{"compound": "beta-silicon nitride", "space_group": "P63/m", "system": "carbon-germanium pair (C_N–Ge_Si), charge 0, spin 1/2, on the N site with 3 Si at a mean 1.73 Å, about Cs symmetry, nucleus: N with 3 Si at 1.73 Å, 2.85 Å from the atom with the most spin, mean of 2 alike", "method": "r²SCAN on HSE06 geometries", "remark": "in a test radical the isotropic part was over 25% off the all-electron value", "isotropic ¹⁴N hyperfine coupling a [MHz]": 2.76, "axial ¹⁴N hyperfine coupling b (A∥ = a + 2b) [MHz]": 1.01}
{"compound": "wurtzite gallium nitride", "system": "vacancy-vacancy pair (V_Ga–V_N), charge -1, spin 1/2, about C1 symmetry, nucleus: N with 4 Ga at 1.94 to 1.96 Å, 2.97 Å from the atom with the most spin", "method": "r²SCAN on HSE06 geometries", "remark": "in a test radical the isotropic part was over 25% off the all-electron value", "isotropic ¹⁴N hyperfine coupling a [MHz]": 4.63, "axial ¹⁴N hyperfine coupling b (A∥ = a + 2b) [MHz]": 2.19}
{"compound": "sinoite (disilicon dinitride oxide)", "system": "vacancy-vacancy pair (V_O–V_O), charge +1, spin 1/2, about Cs symmetry, nucleus: N with 3 Si at 1.69 to 1.75 Å, 1.69 Å from the atom with the most spin, mean of 2 alike", "method": "HSE06", "remark": "this charge is never the stable one", "isotropic ¹⁴N hyperfine coupling a [MHz]": 11.9, "axial ¹⁴N hyperfine coupling b (A∥ = a + 2b) [MHz]": 2.78, "quadrupole coupling eQVzz/h of ¹⁴N [MHz]": -1.93, "field-gradient asymmetry η": 0.45, "net spin on the atom (in its Voronoi cell) [electrons]": 0.053, "net s spin on the atom (in its PAW sphere) [electrons]": 0.005}
{"compound": "wurtzite aluminum nitride", "space_group": "P63mc", "system": "nitrogen monovacancy, charge -2, spin 1/2, about Cs symmetry, nucleus: N with 4 Al at 1.85 to 2.04 Å, 2.04 Å from the atom with the most spin", "method": "HSE06", "isotropic ¹⁴N hyperfine coupling a [MHz]": 14.7, "axial ¹⁴N hyperfine coupling b (A∥ = a + 2b) [MHz]": 0.99, "quadrupole coupling eQVzz/h of ¹⁴N [MHz]": 0.33, "field-gradient asymmetry η": 0.38, "net spin on the atom (in its Voronoi cell) [electrons]": 0.040, "net s spin on the atom (in its PAW sphere) [electrons]": 0.005}